r2SCAN run on α-quartz germanium dioxide in P3121, O monovacancy (V(O)), charge +2, atom: Ge with 4 O at 1.72 to 2.01 Å, part of the defect finished: ground-state Bader charge of Ge = 2.46 e, shift in the QTAIM atomic charge of Ge from its value in the defect-free crystal = -0.06 e
harmonic transition-state theory on optB88-vdW//rev-vdW-DF2 run on the reaction CH3NH* → CH3* + NH* on Ru/Si-terminated CsCl-type RuSi(110) (remark: the same calculation in rev-vdW-DF2 missed its lab check on barriers) finished: base-10 logarithm of the forward reaction rate constant in s⁻¹ at 200 °C = -5.1, base-10 logarithm of the forward reaction rate constant in s⁻¹ at 300 °C = -1.9, base-10 logarithm of the forward reaction rate constant in s⁻¹ at 400 °C = 0.3, 300 °C reverse rate constant per site at unit coverages, log10(k/s⁻¹) = -3.4
ωB97M-V//ωB97X-D3(BJ) run on the gas-phase dissociation PCl5⁻ → PCl4⁻ + Cl (remark: not checked against measurements) finished: dissociation energy D_0 = 1.46 eV
transition-state theory on PBE0-D3(BJ) run on gas-phase reaction Si(iBu)(OMe)3 → SiH(OMe)3 + Me2C=CH2 (remark: not checked against measurements) finished: log10 of the high-pressure-limit rate constant in s⁻¹ at 200 °C = -20.2, log10 of the high-pressure-limit rate constant in s⁻¹ at 300 °C = -14.3, log10 of the high-pressure-limit rate constant in s⁻¹ at 400 °C = -10.2
rev-vdW-DF2 run on CH3CNCH3(a) → CH3CNCH2(a) + H(a) on the Al-terminated (001) face of θ-CuAl2 finished: r(C···H) of the scissile bond in the transition structure = 1.74 angstrom, rigid-slab imaginary frequency at the first-order saddle point, given as a positive number = 512 1/cm, net Bader charge of the adsorbate at the transition state = -2.14 e, ΔE_ZPE‡ for the forward reaction = -0.14 eV
optB88-vdW//rev-vdW-DF2 run on elementary step TiBr4* + H* → TiBr3* + HBr* on C49-phase TiSi2(021) with Si termination (axis order a < c < b) (remark: this method puts whole depositions too far uphill; the surface itself rearranges) finished: reaction energy at infinite separation of the adsorbed species = 0.30 eV
rev-vdW-DF2 run on Ti(N(CH3)2)2Cl adsorbed on Al-terminated Al3Ti(110) (remark: this method missed its lab check) finished: formation energy referenced to solid Ti and gas-phase CH4, NH3, HCl and H2 = -0.56 eV
LAK on r2SCAN geometries run on a-InGaZnO4 obtained at a quenching rate of 270 K ps⁻¹, In atom (bonded to 5 O at 2.08 to 2.18 Å), defect-free, quenched sample 4 (remark: such values missed their lab check, which had only other elements; a learned potential made the glass) finished: quadrupole coupling constant C_Q of ¹¹⁵In = 222 MHz
r2SCAN-D4/SMD//B3LYP-D4 with no outer waters run on ligand exchange between [MoO4]²⁻ and C2H2O4 in water (yielding [MoO3(C2O4)]²⁻ + H2O), ligand, in any protonation state: oxalate (remark: not checked against measurements, and ωB97M-V/SMD's mean absolute error on binding constants is 8.1 log units) finished: decimal logarithm of the equilibrium constant K at 25 °C = 13.4
HSE06-D3//r2SCAN+rVV10 run on MoO2Cl2 on Si(100)-(2×1) bearing a NH2–H pair on every dimer in the same-side (non-alternating) arrangement along the row, coverage 0.85 per nm², reacted: split into MoOCl2 (on N) and O (on Si), 1 Mo-O bond opened (remark: not checked against measurements; other products may be lower) finished: reactive adsorption energy relative to the gas-phase molecule (negative = exothermic) = -2.93 eV
RPBE//r2SCAN+rVV10 run on bare Mo(110) surface, full inhibitor layer of imidazole (bound by imidazole → C3H3N2* + ½ H2), 1.54 nm² cell, 5.9 molecules per nm² (remark: r2SCAN+rVV10 missed its lab check on layers' densities and losses) finished: average reaction energy per molecule = -0.29 eV, re-adsorption reaction energy of the least strongly bound molecule = 1.55 eV
r2SCAN run on Σ3 [1-10] tilt ATGB in fcc Au with (11-1) and (-1-15) terminating planes (remark: not checked against measurements; a lower structure may exist) finished: work of separation relative to the crystal's relaxed free surfaces = 1.68 J/m²